Computed values

Compound  Space group  Functional  Largest long-lived d-shell local moment in the paramagnetic state [Bohr magnetons]  Largest instantaneous d-electron local moment [Bohr magnetons]  m*/m<sub>band</sub>
PdCuBr6  C2/m  PBEsol+DMFT  0.027  1.003  1.004